Relaxed structures from a DFT study of one Xe atom on free-standing graphene with a 16-atom hole (four rings, fused as in pyrene) whose 10 rim atoms are replaced by O

They can include metastable forms, forms that only their symmetry keeps from distorting, and reference structures, such as a clean host or a free molecule. Many lattices were held, and may come from another functional. Learned potentials proposed many of the starting structures, and made any amorphous part.

A sheet (102 C, 10 O and 1 Xe atoms), relaxed in r2SCAN+rVV10:
113
Lattice="19.6483 0 0 -9.8242 17.0159 0 0 0 14" pbc="T T F"
C 11.686 0.349 5.878
C 14.182 0.333 5.878
O 4.261 0.439 5.872
C 6.724 0.356 5.877
C 9.205 0.356 5.878
C 14.2 1.738 5.878
C 4.337 1.8 5.871
C 6.759 1.764 5.877
C 9.22 1.767 5.878
C 11.704 1.762 5.878
O 3.112 2.414 5.863
C 12.949 2.447 5.878
C 5.517 2.48 5.874
C 7.982 2.47 5.877
C 10.461 2.478 5.878
O 15.402 2.452 5.878
C 3.031 3.843 5.869
C 15.419 3.849 5.877
O -1.751 3.91 5.873
O 0.534 3.902 5.863
C 5.506 3.912 5.874
C 7.983 3.899 5.876
C 10.458 3.887 5.877
C 12.939 3.874 5.878
C 1.812 4.546 5.869
C 4.27 4.586 5.873
C 6.741 4.609 5.875
C 9.211 4.6 5.877
C 11.7 4.589 5.878
C 14.179 4.578 5.878
C 16.628 4.567 5.876
C -0.609 4.656 5.871
C -3.054 6.001 5.878
C -0.61 6.018 5.875
C 1.836 5.991 5.873
C 4.285 6.012 5.875
C 6.749 6.026 5.876
C 9.211 6.026 5.877
C 11.687 6.015 5.878
C 14.15 5.998 5.879
C -1.852 6.736 5.877
C 0.635 6.725 5.874
C 3.064 6.717 5.875
C 5.52 6.729 5.876
C 7.985 6.734 5.877
C 10.446 6.739 5.878
C 12.909 6.717 5.878
C 15.365 6.721 5.879
C -4.294 8.149 5.879
C -1.852 8.148 5.878
C 0.621 8.142 5.876
C 3.067 8.145 5.877
C 12.904 8.147 5.879
C 5.523 8.155 5.877
C 7.98 8.158 5.877
C 10.439 8.153 5.878
C -3.08 8.868 5.879
C -0.615 8.863 5.877
C 1.845 8.858 5.877
C 4.301 8.861 5.877
C 6.757 8.872 5.878
C 9.203 8.874 5.878
C 11.677 8.868 5.878
C 14.119 8.866 5.879
C -5.54 10.295 5.879
C -3.085 10.299 5.879
C -0.622 10.277 5.878
C 1.839 10.282 5.878
C 4.305 10.287 5.878
C 6.761 10.299 5.879
C 9.189 10.291 5.878
C 11.677 10.28 5.879
C -4.326 11.017 5.879
C -1.863 11 5.879
C 0.613 10.99 5.878
C 3.075 10.989 5.878
C 5.539 11.004 5.879
C 7.988 11.025 5.879
C 10.435 10.998 5.879
C 12.878 11.014 5.879
C -6.803 12.448 5.879
C -4.355 12.438 5.879
C -1.876 12.427 5.879
C 0.613 12.416 5.878
C 3.083 12.407 5.878
C 5.554 12.431 5.879
C 10.434 12.359 5.879
C 8.012 12.47 5.879
C -3.115 13.142 5.879
C -0.634 13.129 5.879
C 1.841 13.117 5.878
C 4.318 13.104 5.878
O 9.291 13.115 5.879
O 11.576 13.105 5.879
C -5.595 13.166 5.879
C 6.793 13.173 5.879
C -0.638 14.538 5.879
C 1.842 14.546 5.878
C 4.307 14.535 5.878
O -5.578 14.564 5.879
C -3.125 14.569 5.879
O 6.712 14.603 5.879
C 0.604 15.249 5.878
C 5.487 15.216 5.878
C -4.376 15.278 5.878
C -1.88 15.253 5.879
C 3.064 15.252 5.878
O 5.561 16.578 5.878
C -4.359 16.683 5.876
C -1.862 16.667 5.878
C 0.619 16.66 5.878
C 3.099 16.66 5.878
Xe 0.545 0.961 8.137

A sheet (102 C, 10 O and 1 Xe atoms), relaxed in r2SCAN+rVV10:
113
Lattice="19.6483 0 0 -9.8242 17.0159 0 0 0 14" pbc="T T F"
Xe 19.637 0.011 6.881
C 11.688 0.348 7.115
C 14.184 0.331 7.117
O 4.263 0.437 7.114
C 6.726 0.355 7.113
C 9.207 0.354 7.113
C 14.202 1.737 7.117
C 4.339 1.799 7.113
C 6.761 1.762 7.112
C 9.222 1.766 7.113
C 11.706 1.761 7.115
O 3.113 2.412 7.114
C 12.951 2.446 7.116
C 5.518 2.479 7.112
C 7.984 2.469 7.112
C 10.463 2.477 7.113
O 15.404 2.451 7.119
C 3.033 3.842 7.113
C 15.421 3.848 7.117
O -1.749 3.909 7.117
O 0.536 3.9 7.116
C 5.508 3.911 7.111
C 7.985 3.898 7.111
C 10.46 3.886 7.113
C 12.941 3.873 7.115
C 1.815 4.546 7.113
C 4.272 4.585 7.111
C 6.743 4.607 7.111
C 9.213 4.599 7.112
C 11.702 4.587 7.114
C 14.181 4.577 7.116
C 16.629 4.566 7.116
C -0.607 4.655 7.115
C -3.052 6 7.115
C -0.608 6.017 7.114
C 1.838 5.99 7.112
C 4.287 6.011 7.11
C 6.751 6.025 7.11
C 9.213 6.025 7.111
C 11.689 6.014 7.113
C 14.152 5.997 7.114
C -1.851 6.735 7.114
C 0.637 6.724 7.112
C 3.066 6.716 7.11
C 5.522 6.728 7.11
C 7.987 6.733 7.11
C 10.448 6.737 7.112
C 12.911 6.716 7.113
C 15.367 6.72 7.114
C -4.293 8.149 7.113
C -1.85 8.147 7.112
C 0.623 8.141 7.111
C 3.069 8.143 7.11
C 12.906 8.146 7.113
C 5.525 8.154 7.109
C 7.981 8.157 7.11
C 10.441 8.151 7.112
C -3.078 8.867 7.112
C -0.614 8.862 7.111
C 1.847 8.857 7.11
C 4.303 8.86 7.109
C 6.759 8.87 7.11
C 9.205 8.873 7.111
C 11.678 8.867 7.112
C 14.12 8.865 7.113
C -5.539 10.294 7.113
C -3.083 10.298 7.112
C -0.62 10.276 7.111
C 1.841 10.281 7.11
C 4.306 10.286 7.11
C 6.762 10.298 7.111
C 9.191 10.29 7.112
C 11.678 10.279 7.113
C -4.324 11.016 7.112
C -1.861 10.999 7.111
C 0.615 10.989 7.11
C 3.077 10.988 7.11
C 5.541 11.003 7.111
C 7.99 11.024 7.112
C 10.436 10.997 7.113
C 12.88 11.013 7.113
C -6.801 12.447 7.114
C -4.353 12.437 7.112
C -1.874 12.426 7.111
C 0.615 12.414 7.111
C 3.085 12.406 7.111
C 5.556 12.429 7.112
C 10.435 12.358 7.114
C 8.013 12.468 7.114
C -3.113 13.141 7.112
C -0.632 13.128 7.111
C 1.842 13.116 7.112
C 4.319 13.102 7.113
O 9.292 13.113 7.115
O 11.577 13.105 7.115
C -5.593 13.165 7.113
C 6.795 13.171 7.114
C -0.636 14.537 7.112
C 1.844 14.545 7.113
C 4.309 14.534 7.114
O -5.576 14.563 7.113
C -3.123 14.567 7.112
O 6.714 14.601 7.116
C 0.606 15.248 7.113
C 5.489 15.214 7.116
C -4.374 15.277 7.113
C -1.878 15.252 7.112
C 3.066 15.251 7.114
O 5.564 16.576 7.118
C -4.357 16.682 7.113
C -1.86 16.665 7.113
C 0.621 16.659 7.113
C 3.102 16.659 7.115
